Calculated properties

A 2D sheet of Fe4Se3S was studied in LDA, where its calculated band gap equals 0.0 eV. Within PBEsol, the (101) surface of BaSrCl4 (space group P4/mmm) (12.3 Å film) is found to have a calculated band gap of 5.1 eV. orthorhombic Be3La2As3P (space group Amm2) was studied in PBEsol, where its calculated band gap equals 0.0 eV. As measured, HfO2 (monoclinic, P21/c) has a band gap of 5.7 eV. Within HSE06@PBE, rutile HfO2 (space group P42/mnm) is found to have a calculated band gap of 5.9 eV. Within TPSS, cubic In2PAs (001) (space group P2_13) (film 11.1 angstroms in thickness) is found to have a calculated band gap of 0.6 eV. hexagonal Al4B4N4As3P (space group P-6m2) was studied in mBJ, where its calculated band gap equals 0.3 eV. orthorhombic Ga2AlSb3 (space group Imm2) was studied in GLLB-SC, where its calculated band gap equals 0.6 eV. orthorhombic Ga3PSb2 (100) (space group Imm2) (film 6.2 angstroms in thickness) was studied in LDA, where its calculated band gap equals 0.2 eV. Within PBEsol, orthorhombic SnSiO4 (100) (space group Pmn2_1) (film 7.4 angstroms in thickness) is found to have a calculated band gap of 0.6 eV. In experiments on bulk CdS (greenockite, P63mc), the band gap is 2.4 eV. The (10-10) surface of wurtzite CdS (space group P63mc) (7.3 Å film) was studied in HSE06@PBE, where its calculated band gap equals 2.5 eV. A sheet of W2SnMoS6Se2 was studied in WC, where its calculated band gap equals 0.0 eV. Within HSEsol, a sheet of Ge2AsP is found to have a calculated band gap of 2.1 eV. As measured, bulk YN (Fm-3m) has a band gap of 1.5 eV. B1 YN (110) (film 5.1 angstroms in thickness) was studied in LDA, where its calculated band gap equals 0.0 eV. triclinic W2HfMoSe8 (space group P1) was studied in r2SCAN, where its calculated band gap equals 0.0 eV. tetragonal LaBiAl2O6 (space group P4/mmm) was studied in r2SCAN, where its calculated band gap equals 3.6 eV. monoclinic Ge2SnN4 (space group P2_1/m) was studied in PBE, where its calculated band gap equals 0.9 eV. ScAlN2 (space group P3m1) was studied in r2SCAN, where its calculated band gap equals 3.6 eV. Within optB88-vdW, tetragonal MnFePdNi (110) (space group P4mm) (film 7.6 angstroms in thickness) is found to have a calculated band gap of 0.0 eV. tetragonal CoPdGe (space group P4/nmm) was studied in PBEsol, where its calculated band gap equals 0.0 eV. Within PBE, monoclinic Pb6S5Se (010) (space group C2/m) (film 6.3 angstroms in thickness) is found to have a calculated band gap of 0.0 eV. A 2D sheet of monoclinic BiSb3SeTe5 (space group Cm) (2 monolayers) was studied in PBE+D3(BJ), where its calculated band gap equals 0.4 eV. rhombohedral HgZnSSe (space group R3m) was studied in LDA, where its calculated band gap equals 0.3 eV. cubic MoOS (space group F-43m) was studied in HSE06, where its calculated band gap equals 1.9 eV. Within revTPSS, tetragonal SnGeO4 (100) (space group P-42_1m) (film 9.2 angstroms in thickness) is found to have a calculated band gap of 1.9 eV.